Computed values

| Formula | System | Theory | Remark | Result |
|---|---|---|---|---|
| clean TiN(100) surface | reaction [C4H9S]* + ZnEt2 → Et* + [C4H9S]ZnEt (ZnEt2 = diethylzinc) at a full inhibitor layer of butanethiol (bound by BuSH → C4H9S* + ½ H2; 5.6 per nm²), 1.78 nm² cell, gas at 10 Pa | transition-state theory on optB88-vdW//r2SCAN+rVV10 | not checked against measurements; from a constrained structure, not a true saddle; the products lie above the transition state; the reference layer relaxed to a lower form; the top may be a constrained point on the way into the layer; with estimated vibrations | log10 of the reactive uptake coefficient at 250 °C -21.0 |
| clean tungsten (110) surface | reaction Hf(NMe2)4 → Hf(NMe2)3* + NMe2* (Hf(NMe2)4 = tetrakis(dimethylamido)hafnium) at a full inhibitor layer of 1-octanethiol (bound by OctSH → C8H17S* + ½ H2; 6.1 per nm²), less one molecule per cell,, 1.48 nm² cell, gas at 10 Pa | transition-state theory on r2SCAN+rVV10 | not checked against measurements; from a constrained structure, not a true saddle; the inhibitors move aside, over an unknown barrier; with estimated vibrations | log10 of the forward prefactor in s⁻¹ at 250 °C, with the adsorbed state as the initial state 8.2; decadic logarithm of the rate coefficient in s⁻¹ for reaction out of the adsorbed state at 250 °C -57.0 |
| amorphous SiO₂ surface with an OH density of 4.1 nm⁻² and chemisorbed O-Co(C₅H₅)* formed when cobaltocene reacts at O-H* and releases CpH | H2 adsorbed, 1.45 nm² cell, gas at 10 Pa | transition-state theory on r2SCAN+rVV10 | not checked against measurements; one patch of a glass that a learned potential made; the precursor's own reaction is doubtful; the slab has a lower form | log10(θ) at adsorption-desorption equilibrium for the intact molecule, 250 °C, reactions ignored -6.7 |
| bare Ru(10-10) | reaction [C5H14NSi]* + Hf(NMe2)4 → NMe2* + [C5H14NSi]Hf(NMe2)3* (Hf(NMe2)4 = tetrakis(dimethylamido)hafnium) at a full inhibitor layer of (dimethylamino)trimethylsilane (bound by SiMe3(NMe2) → SiC5H14N* + ½ H2; 2.2 per nm²), 0.92 nm² cell | r2SCAN+rVV10 | not checked against measurements; a structure isn't fully relaxed; crowded by its periodic images; from a constrained structure, not a true saddle; its electronic state is in doubt; r2SCAN+rVV10's magnetism here may be an artefact | activation barrier relative to the adsorbed state 3.55 eV |
| wurtzite CoO(0001) with 5.7 bridging OH per nm² (a model of native cobalt oxide) | reaction Ru(PhEt)(Et-chd) → C16H21Ru* + H* (by C-H scission, and then H2O leaves to the gas, taking the surface's OH with it; Ru(PhEt)(Et-chd) = (1-ethyl-1,4-cyclohexadiene)(ethylbenzene)ruthenium), 1.40 nm² cell | optB88-vdW//r2SCAN+rVV10 | r2SCAN+rVV10 missed its lab check on barriers; a lower path may exist; crowded by its periodic images; this method nearly closes the oxide's gap | activation barrier relative to the adsorbed state 1.37 eV |
| amorphous Al₂O₃ with no terminating surface groups | tricarbonyl(2,3-dimethylbutadiene)ruthenium adsorbed, 1.11 nm² cell | transition-state theory on ωB97M-V//r2SCAN+rVV10 | not checked against measurements; one patch of a glass that a learned potential made | Arrhenius activation energy of molecular desorption at 250 °C 1.04 eV; log10 k_des (k_des in s⁻¹) for desorption of the intact molecule at 150 °C 6.9; log10 k_des (k_des in s⁻¹) for desorption of the intact molecule at 250 °C 9.3; log10 k_des (k_des in s⁻¹) for desorption of the intact molecule at 350 °C 10.9; log10 k_des (k_des in s⁻¹) for desorption of the intact molecule at 450 °C 12.1 |
| clean platinum (111) surface | reaction Ru(acac)3 → C15H20O6Ru* + H* (by C-H scission; Ru(acac)3 = tris(acetylacetonato)ruthenium), 1.67 nm² cell | rev-vdW-DF2//r2SCAN+rVV10 | r2SCAN+rVV10 missed its lab check on barriers; its electronic state is in doubt; the adsorbed molecule has a nearly broken bond | activation barrier relative to the adsorbed state 1.25 eV |
| Si₀.₅Ge₀.₅(100)-(2×1) slab with one Cl adsorbed on each atom of the surface dimers | reaction Si3H8 → SiH(SiH3)2* + H*, 1.22 nm² cell | HSE06-D3(BJ)//r2SCAN+rVV10 | not checked against measurements; one random arrangement of the alloy | E(adsorbed products) − E(separated reactants) -0.06 eV |